Simulation summary

| Compound | Symmetry | Method | Formation energy [eV per atom] |
|---|---|---|---|
| NiSbF | Pmmn | r2SCAN | -0.84 |
| Er$_{2}$K$_{3}$O$_{6}$Sm | C2/m | r2SCAN | -3.02 |